Calculated properties

[r²SCAN] LiRuP2O6 (R3): E_f = -1.50 eV atom⁻¹
[r²SCAN] Cu6AuAl (P-6m2): electrical resistivity at 300 K = 4.9 μΩ cm